Compound; Symmetry; Case; Functional; Result; lab value
InAlN₂; R3m; -; PBE0; "calculated widest gap near the Fermi level 2.664 eV; calculated gap between filled and empty levels 2.664 eV"; Al0.5In0.5N (alloy, wurtzite, P63mc): optical gap = 2.56 eV (film, sputtered on sapphire, degenerate n-type 10^20-10^21 cm-3, Burstein-Moss shifted)
Ti₂CN; R3̄m; (112̄0) surface, 6.0 Å thin film; PBEsol; work function 3.78 eV; -
Y₃Al₂InN₆; P31m; neutral N self-interstitial, 36-atom supercell, referenced to the pure elements; PBEsol; defect formation energy 1.32 eV; -
thorium dodecaboride; Fm3̄m; (0 0 1) surface, 7.6 Å thin film; PET-OMat-S (machine-learned potential); surface energy 3.05 J/m2; -